Computed values

Calculations on a Co dopant on a Ni site (5-fold site) in La2PtNi3As4 (space group #21) (on 1 of 9 sublattice sites) with HSE yield a ΔE_sub of 0.63 eV.
Calculations on CaIn2PbBr6 (space group R3) with mBEEF yield a hole eff. mass (directional harmonic avg.) of 3.089 m0.